{"compound": "Sc2InN3", "space_group": "C2/m", "method": "r²SCAN", "ρ_calc [g/cm³]": 5.79, "decomposition energy ΔEd (compound minus competing phases) [meV per atom]": 91, "cohesive energy [eV per atom]": 5.53}